Simulation summary

crystal; symmetry; case; functional; remark; formation energy E_f [eV]
iron niobium fluoride (FeNbF6); Fm-3m, no. 225; neutral fluorine vacancy, 32-atom cell, from the pure elements; r²SCAN+rVV10; -; 5.48
Ca-Mg-La compound CaMg2La; Fm-3m, no. 225; neutral magnesium-on-calcium antisite defect, 32-atom cell, from the pure elements; r²SCAN+SOC; doubtful: it includes the strain energy of another functional's geometry; 0.18
Hf3ZrSe7Te; P3m1, no. 156; neutral hafnium vacancy (site 2 of 3), 36-atom cell, from the pure elements; r²SCAN+D3(BJ); -; 8.27
strontium tin antimonide (Sr3Sn4Sb); I4/mcm, no. 140; neutral antimony-on-tin antisite defect, 32-atom cell, from the pure elements; SCAN+rVV10; doubtful: it includes the strain energy of another functional's geometry; -0.21
Rb-Mg-Bi compound RbMg4Bi3; P4/mmm, no. 123; neutral magnesium vacancy, 32-atom cell, from the pure elements; optB86b-vdW; doubtful: it includes the strain energy of another functional's geometry; 1.51
La2RuIrP2O2; P-4m2, no. 115; neutral phosphorus-on-iridium antisite defect, 32-atom cell, from the pure elements; DFT (PBEsol); -; 2.81
BaMnRhP2; I-4m2; neutral P-on-Mn antisite, 25-atom cell, from the pure elements; DFT (PBEsol); -; 2.03
InGaBAs3; P1, no. 1; neutral indium-on-gallium antisite defect (site 1 of 2), 24-atom cell, from the pure elements; DFT (PBEsol); -; 0.28